| Formula | Symmetry | Case | Method | Remark | Result |
|---|---|---|---|---|---|
| SrNb5O8 | P4/m | neutral boron at an interstitial site (B_i), 28-atom simulation cell | r2SCAN | - | density of states N(E) averaged over approximately EF ± 0.4 eV 0.181 states/eV per atom |
| PdSn | P63/mmc | (11-20) surface, 4.1 Å film | HSE06 | doubtful: it includes the strain energy of another functional's geometry | surface energy 0.99 J/m2 |